DFT results

Crystal; Space group; Functional; Result
monoclinic SnTe2; No. 11; r2SCAN+rVV10; ρλ along the worst axis 326 ×10⁻¹⁶ Ω m²
Ca2Ni6AlSi; R-3; DFT-r2SCAN; ρλ along the worst axis 48.0 ×10⁻¹⁶ Ω m²
hexagonal Gd3Co11B4; No. 191; DFT-r2SCAN; "ρλ along the worst axis 23.8 ×10⁻¹⁶ Ω m²; spin polarization of the current -50 %"
tetragonal LaPdAlGe2; No. 119; DFT-r2SCAN; ρλ along the worst axis 26.1 ×10⁻¹⁶ Ω m²
orthorhombic Y2Pd4Al5; No. 69; DFT-r2SCAN; ρλ along the worst axis 23.3 ×10⁻¹⁶ Ω m²
monoclinic Sc2V4Fe3C3; No. 15; DFT-r2SCAN; ρλ along the worst axis 55.6 ×10⁻¹⁶ Ω m²
monoclinic ordered Hf0.25Zr0.75Cu; No. 8; DFT-r2SCAN; ρλ along the worst axis 24.1 ×10⁻¹⁶ Ω m²
tetragonal Pd4Pt5Ge4; No. 87; DFT-r2SCAN; ρλ along the worst axis 19.5 ×10⁻¹⁶ Ω m²